Computed values

Q: What does r²SCAN+rVV10 give for Cs2BaThS4 (space group P2/m)?
A: The mean electron effective mass is 0.64 electron masses.

Task: estimate the r²SCAN+rVV10 result for antiperovskite Sr₃PbO.
Answer: states at the Fermi level 0.003 per eV per atom